{"formula": "gas-phase ligand exchange between InF3 and GeH4 to form InHF2 and GeH3F", "xc": "PW6B95-D3(BJ)//ωB97X-D3(BJ)", "remark": "not checked against measurements", "singlet TS enthalpy relative to isolated reactants (T = 298 K) [kJ mol⁻¹]": 7.0}
{"formula": "(2×2)-O/Ru(0001), 0.25 ML in hcp hollow sites", "case": "band of the antisymmetric Ru-O stretch of O bonded to four Ru (the lower in wavenumber of 2 such; one mode per cell) at the reacting site after the step RuCp2 → Ru(C5H5)* + C5H5*, cell covering 1.0 square nanometres", "xc": "DFT (PBEsol)", "remark": "such values missed their lab check in r2SCAN+rVV10; the product may have lower forms", "harmonic frequency [cm^-1]": 397}
{"formula": "hexagonal lanthanum sesquioxide", "case": "complex formed by an O monovacancy and Si substituting for La (VO–SiLa), charge +2, spin 1/2, on the O site with 6 La at a mean 2.73 Å, about Cs symmetry, nucleus: La with 6 O at 2.33 to 2.66 Å, 3.85 Å from the atom with the most spin, mean of 2 alike", "xc": "DD-PBE0 on HSE06 geometries", "local spin population from Voronoi analysis [electrons]": 0.151}
{"formula": "Mo-on-Si substitution near the interface between an amorphous SiO2 overlayer and a MoS2 monolayer", "case": "a-SiO2 side, 4.2 Å from interface 2, site with 4 O nearest neighbors", "xc": "TASK", "remark": "one site in one model; shallow levels aren't counted", "stable charge q (EF at the ML MoS2 VBM) [e]": 1, "thermodynamically stable charge state q at EF = Ec of monolayer MoS2 [e]": 0.00}
{"formula": "diamond-cubic germanium", "sg": "Fd-3m", "case": "complex formed by a single vacancy and a substitutional S impurity (VGe–SGe), at the measured lattice, charge +1, spin 1/2, about Cs symmetry, nucleus: Ge with 4 Ge at 2.44 to 2.48 Å, 2.48 Å from the atom with the most spin, mean of 2 alike", "xc": "HSE06 hybrid DFT", "remark": "probably depends on the cell's size; sensitive to the k-mesh; rough, as it's sensitive to the k-mesh; the isotropic part lacks core polarization", "a_iso(⁷³Ge) [MHz]": -6.37, "⁷³Ge anisotropic hf coupling A_aniso (A∥ = A_iso + 2A_aniso) [MHz]": -2.48}
{"formula": "Ge-centred dangling bond with Si₂Ge back-bonds near the SiO2/Si0.5Ge0.5(001) interface with Si0.5Ge0.5 at its own relaxed lattice constant", "case": "0.9 Å into the Si0.5Ge0.5 from interface 1, total charge 0, reaction: Ge-H + H′2 → Ge-H′ + HH′", "xc": "RPBE", "remark": "one path at one site in one model; HSE06 and r2SCAN have different tops; the same calculation in HSE06 missed its lab check", "Ea,fwd [eV]": 3.28, "reverse barrier [eV]": 3.28}
{"formula": "Y/F co-substituted tetragonal HfO2 of space group P42/nmc, with Y on 3.12% of cation sites and F on 1.56% of anion sites", "case": "unstressed, disorder represented by a single Hf31YO63F quasirandom cell", "xc": "DFT-LDA", "remark": "the same calculation in r2SCAN+rVV10 missed its lab check; linear only in small fields; functionals disagree widely", "average clamped static dielectric constant": 58.5, "ε_min^S (static, smallest principal value)": 18.5, "intermediate principal static κ at fixed strain": 72.4, "maximum principal static dielectric constant, strain-clamped": 84.5}
{"formula": "cubic NiAl (nickel monoaluminide)", "sg": "Pm-3m", "case": "Sc diffusion via vacancies, at a Ni lattice site with a paired Ni vacancy, rich limits bounded by the pure elements or by spontaneously forming vacancies, no competing compounds included", "xc": "PBEsol on r²SCAN geometries", "remark": "the same calculation in r2SCAN missed its lab check; an upper bound; diffusion in real samples may be far faster", "Ea for diffusion, equilibrium cv, Ni-rich [eV]": 3.62, "Ea for diffusion, equilibrium cv, Al-rich [eV]": 2.50}